Computed values

Q: What does r2SCAN+D3(BJ) give for AuSnSb (P3m1) (remark: doubtful: it includes the strain energy of another functional's geometry)?
A: The energy relative to the P4̄3m phase is -87.24 meV atom⁻¹.